Computed values

When NbN (niobium nitride) [Pm-3m] (in the unit cell of NbO) is calculated with DFT-r2SCAN, the lowest optical phonon at the zone centre (negative if imaginary) is 170.8 cm⁻¹.
We ran GAM on Sc2AlN3 [I4/mmm] (+2.25% uniaxial strain along [001]) and found that its calculated band gap is 0.35 eV.
We ran DFT-PBEsol on Zr<sub>2</sub>Zn<sub>2</sub>GaAl [P-6m2] and found that its energy of formation is -0.50 eV/atom.
When L21 ZrPd<sub>2</sub>In is calculated with DFT-r2SCAN, the density of states within about 0.2 eV of the Fermi level is 0.652 states/eV per atom, the mean Fermi velocity is 4.182 10⁵ m/s, the shear modulus (Hill average) is 38.25 GPa, the Young's modulus (Hill average) is 105.9 GPa, the elastic constant C11 is 175.8 GPa and the elastic constant C12 is 140.6 GPa.
We ran DFT-r2SCAN on Zr<sub>3</sub>Si [I4/mmm] and found that its resistivity times mean free path, ρλ (in the basal plane) is 11.53 10⁻¹⁶ Ω m² and its resistivity times mean free path, ρλ (along c) is 16.54 10⁻¹⁶ Ω m².
We ran r²SCAN+rVV10 on W<sub>2</sub>MoGeC<sub>4</sub> [P3m1] ((11-20) in-plane biaxial strain of +1%) and found that its volume is 12.6 Å³/atom.
When In3AuSb4 [I-42m] is calculated with MS-PBEl, the volume is 33.7 Å³/atom.
When BaZnGe [P6<sub>3</sub>/mmc] ((0001) in-plane biaxial strain of +1.6%) is calculated with DFT-r2SCAN, the strain normal to the (0001) plane is -1.156 %.
We ran DFT-r2SCAN on BeMgZn<sub>2</sub>S<sub>4</sub> [P-42m] (remark: without LO-TO splitting) and found that its top optical phonon is 482 cm-1.
We ran PET-MAD-S 1.6+D3(BJ) (machine-learned potential) on MgIn<sub>2</sub>GeN<sub>4</sub> [I-42m] (remark: without LO-TO splitting) and found that its top optical phonon is 694 cm-1.
When KB3S5 [P1] (+2.4% uniaxial strain along [010]) is calculated with DFT-HSE06, the lattice constant a is 5.482 Å, the lattice constant b is 6.203 Å, the density is 1.968 g/cm³, the mean distance to the nearest neighbour is 1.984 Å, the shortest distance from B to its first shell of neighbours is 1.766 Å and the longest distance from B to its first shell of neighbours is 1.973 Å.
We ran DFT-PBEsol on FeSi<sub>2</sub> (iron disilicide) [P4/mmm] (uniaxially strained by -2% along [001]) and found that its density of states within about 0.2 eV of the Fermi level is 0.392 states/eV per atom, its mean Fermi velocity is 2.262 10⁵ m/s, its energy relative to the unstrained cell is 6.764 meV/atom and its uniaxial stress, positive in tension is -8.917 GPa.
When Y<sub>2</sub>ScMg [P4mm] is calculated with DFT-PBEsol, the density of states within about 0.2 eV of the Fermi level is 1.464 states/eV per atom, the mean Fermi velocity is 2.101 10⁵ m/s, the shear modulus (Hill average) is 18.64 GPa, the Young's modulus (Hill average) is 49.02 GPa, the elastic constant C11 is 69.46 GPa and the elastic constant C12 is 23.37 GPa.
We ran SevenNet-l3i5 (machine-learned potential) on K<sub>2</sub>H<sub>6</sub>GeO<sub>6</sub> [R-3] and found that its energy of formation is -1.33 eV/atom.
When NaGeO<sub>6</sub>I [P312] ((0001) in-plane biaxial strain of -3%) is calculated with DFT-HSE06, the lattice constant a is 4.846 Å, the lattice constant c is 5.372 Å, the density is 4.842 g/cm³, the mean distance to the nearest neighbour is 1.922 Å, the shortest distance from I to its first shell of neighbours is 1.858 Å and the longest distance from I to its first shell of neighbours is 1.858 Å.
When AlB2P2Sb [P3m1] is calculated with mBJ, the calculated band gap is 0.99 eV.